Computed values

Calculations on a Ga atom (bonded to 5 O at 1.92 to 2.01 Å) in amorphous indium-gallium oxide (1:1 In:Ga) (sample 1, generated by quenching, no defect introduced) with LAK on r2SCAN geometries (remark: such values missed their lab check; a learned potential made the glass) yield a NQCC C_Q for Ga-71 of 11.3 MHz. With ωB97M-V//ωB97X-D3(BJ), we obtain for gaseous YCl2(OiPr) (name: dichloro(isopropoxo)yttrium) a proportion of Y 5s character in the extra electron's orbital in the optimised anion structure of 46 %, a proportion of Y 4d character in the extra electron's orbital in the optimised anion structure of 27 %, a contribution from outside the free atoms' occupied shells to the extra electron's orbital in the optimised anion of 25 % and a root-mean-square radius of the excess electron's orbital at the optimized anion geometry of 2.3 Å.